- Ba4SSe3 [R-3m], neutral Ba vacancy (next to 3 S and 3 Se), 32-atom cell, from the pure elements: AM05 (remark: doubtful: it includes the strain energy of another functional's geometry) defect formation enthalpy ΔHf 6.85 eV
- InGa2TeSe2 [P1], neutral In vacancy (V_In) (next to 1 Ga and 3 Se), supercell size: 36 atoms, reference: pure elements: PET-OMat-S+D3(BJ) (machine-learned potential) defect formation enthalpy ΔHf 2.20 eV
- (11-20)-oriented lithium chloride surface [P6_3/mmc], film thickness 10.6 Å: SCAN ionisation energy 8.25 eV
- (11-20)-oriented CoOsF6 surface [R-3], film thickness 13.0 Å: vdW-DF2 (remark: doubtful) vacuum work function 6.93 eV
- (010)-oriented RbH2OF surface [Pnma], film thickness 6.2 Å: BLYP ionisation energy 6.28 eV
- (10-10)-oriented Rb2PuCl6 surface [P-3m1], film thickness 12.5 Å: hybrid DFT (HSE06) magnetization M 0.44 μB per atom
- (001)-oriented Ta3WMo8 surface [Immm], film thickness 14.3 Å: SCAN+rVV10 (remark: doubtful: it includes the strain energy of another functional's geometry) surface energy per unit area 3.92 J m⁻²
- (110)-oriented Mg5Rh4Pt surface [P4/mmm], film thickness 8.7 Å: DFT (PBEsol) DOS near EF (about ±0.2 eV) 0.821 states/eV per atom